Calculated properties

MoN on GaAs (110) by r2SCAN with HSE06 band edges (remark: this method failed a lab check: a barrier's change between two contacts on one III–V crystal; this method failed a lab check: a barrier's change between two nitrides or other such compounds on Si or Ge) → n-SBH 0.615 eV, p-SBH 0.610 eV
Ni2Ge on InAs (001) by r2SCAN with HSE06 band edges (remark: this method failed a lab check: a barrier's change between two contacts on one III–V crystal; this method failed a lab check: a barrier's change between two nitrides or other such compounds on Si or Ge) → n-SBH -0.273 eV, p-SBH 0.522 eV
IrO2 on Si (110) by r2SCAN with HSE06 band edges (remark: this method failed a lab check: a barrier's change between two nitrides or other such compounds on Si or Ge) → n-SBH 0.360 eV, p-SBH 0.759 eV
YZn (100) contact to LiF (100) by r2SCAN+rVV10 with HSE06 band edges (remark: this method failed a lab check: a barrier's change between two metals on one substrate) → n-SBH 5.98 eV, p-SBH 5.87 eV
TaO2 (110) contact to Ag5SbS4 (110) by r2SCAN+rVV10 with HSE06 band edges (remark: this method failed a lab check: a barrier's change between two metals on one substrate) → n-SBH 0.0833 eV, p-SBH 1.40 eV
Pm-3m Sc3InN(110) on I-42d AgInTe2(110) by r2SCAN+rVV10 with HSE06 band edges (remark: this method failed a lab check: a barrier's change between two metals on one substrate) → n-SBH -0.193 eV, p-SBH 0.990 eV
Pm-3m PdCu3(100) on F-43m BeTe(100) by r2SCAN+rVV10 with HSE06 band edges (remark: this method failed a lab check: a barrier's change between two metals on one substrate) → n-SBH 1.68 eV, p-SBH 0.699 eV
Gd3Si5 on InAlP2 (001) by r2SCAN with HSE06 band edges (remark: this method failed a lab check: a barrier's change between two contacts on one III–V crystal; this method failed a lab check: a barrier's change between two nitrides or other such compounds on Si or Ge; 4f levels left out) → n-SBH 1.04 eV, p-SBH 1.19 eV
MoC (11-20) contact to AlN (11-20) by r2SCAN+rVV10 with HSE06 band edges (remark: this method failed a lab check: a barrier's change between two metals on one substrate) → n-SBH 2.02 eV, p-SBH 3.63 eV
Im-3m Na(100) on Fm-3m KF(100) by r2SCAN+rVV10 with HSE06 band edges (remark: this method failed a lab check: a barrier's change between two metals on one substrate) → n-SBH 1.11 eV, p-SBH 7.29 eV
TiAl (110) contact to CaS (100) by r2SCAN+rVV10 with HSE06 band edges (remark: this method failed a lab check: a barrier's change between two metals on one substrate) → n-SBH 0.716 eV, p-SBH 2.68 eV
AuGa2 on BeTe (001) by r2SCAN with HSE06 band edges (remark: this method failed a lab check: a barrier's change between two contacts on one III–V crystal; this method failed a lab check: a barrier's change between two nitrides or other such compounds on Si or Ge) → n-SBH 1.52 eV, p-SBH 0.889 eV
HoAs (100) contact to ScF3 (100) by r2SCAN+rVV10 with HSE06 band edges (remark: this method failed a lab check: a barrier's change between two metals on one substrate; 4f levels left out) → n-SBH 0.807 eV, p-SBH 7.99 eV
Nb6C5 (021) contact to MgF2 (101) by r2SCAN+rVV10 with HSE06 band edges (remark: this method failed a lab check: a barrier's change between two metals on one substrate) → n-SBH 2.26 eV, p-SBH 7.38 eV
TbHg (100) contact to NaCl (100) by r2SCAN+rVV10 with HSE06 band edges (remark: this method failed a lab check: a barrier's change between two metals on one substrate; 4f levels left out) → n-SBH 0.861 eV, p-SBH 5.82 eV
Pt (100) contact to SrTiO3 (100) by r2SCAN+rVV10 with HSE06 band edges (remark: this method failed a lab check: a barrier's change between two metals on one substrate) → n-SBH 0.591 eV, p-SBH 2.74 eV; vs expt.: Pt on SrTiO3: Schottky barrier for electrons 0.1 eV (n-type, in hydrogen atmosphere)
Ho on In2AsP (110) by r2SCAN with HSE06 band edges (remark: this method failed a lab check: a barrier's change between two contacts on one III–V crystal; this method failed a lab check: a barrier's change between two nitrides or other such compounds on Si or Ge; 4f levels left out) → n-SBH -0.248 eV, p-SBH 0.998 eV
Pt (110) contact to Li3Sb (110), lattice match 3 by r2SCAN+rVV10 with HSE06 band edges (remark: this method failed a lab check: a barrier's change between two metals on one substrate) → n-SBH 0.754 eV, p-SBH 0.275 eV
In (110) contact to BAs (100), lattice match 4 by r2SCAN+rVV10 with HSE06 band edges (remark: this method failed a lab check: a barrier's change between two metals on one substrate) → n-SBH 1.53 eV, p-SBH 0.223 eV
Ti (0001)/fluorite-type SrF2 (111) interface by r2SCAN+rVV10 with HSE06 band edges → n-SBH 1.82 eV
In (001) contact to ZnSiN2 (010) by r2SCAN+rVV10 with HSE06 band edges (remark: this method failed a lab check: a barrier's change between two metals on one substrate) → n-SBH 2.05 eV, p-SBH 2.83 eV
monolayer InSe on 1T-TaSe2 by r2SCAN+rVV10 with HSE06 band edges (remark: this method failed a lab check: a barrier's change between two contacts, against spectra) → n-SBH 0.760 eV, p-SBH 1.65 eV
Fm-3m Pt(111) on Fm-3m ZrO2(111) by r2SCAN+rVV10 with HSE06 band edges (remark: this method failed a lab check: a barrier's change between two metals on one substrate) → n-SBH 2.29 eV, p-SBH 2.70 eV
SmRh (100) contact to BAs (100), lattice match 2 by r2SCAN+rVV10 with HSE06 band edges (remark: this method failed a lab check: a barrier's change between two metals on one substrate; 4f levels left out) → n-SBH 1.23 eV, p-SBH 0.529 eV
PtGe2 (101) contact to cubic C (111) by r2SCAN+rVV10 with HSE06 band edges (remark: this method failed a lab check: a barrier's change between two metals on one substrate) → n-SBH 4.31 eV, p-SBH 0.993 eV
FePt (001) contact to AlP (100) by r2SCAN+rVV10 with HSE06 band edges (remark: this method failed a lab check: a barrier's change between two metals on one substrate) → n-SBH 0.420 eV, p-SBH 1.85 eV
Pt (111) contact to K2Te (111) by r2SCAN+rVV10 with HSE06 band edges (remark: this method failed a lab check: a barrier's change between two metals on one substrate) → n-SBH 0.644 eV, p-SBH 2.14 eV
Mo on InGaAs2 (110) by r2SCAN with HSE06 band edges (remark: this method failed a lab check: a barrier's change between two contacts on one III–V crystal; this method failed a lab check: a barrier's change between two nitrides or other such compounds on Si or Ge) → n-SBH -0.174 eV, p-SBH 0.693 eV
YP (100) contact to BaO (100) by r2SCAN+rVV10 with HSE06 band edges (remark: this method failed a lab check: a barrier's change between two metals on one substrate) → n-SBH 0.226 eV, p-SBH 3.00 eV
R-3m Ti8C5(0001) on P63mc AlN(0001)A, fit 2 by r2SCAN+rVV10 with HSE06 band edges (remark: this method failed a lab check: a barrier's change between two metals on one substrate) → n-SBH 2.86 eV, p-SBH 2.78 eV
Ni2Si (001) contact to Na2Te (111), lattice match 3 by r2SCAN+rVV10 with HSE06 band edges (remark: this method failed a lab check: a barrier's change between two metals on one substrate) → n-SBH 0.521 eV, p-SBH 2.20 eV
Sn(100) on Al2O3(100) (β-gallia structure) by r2SCAN+rVV10 with HSE06 band edges → n-SBH 2.77 eV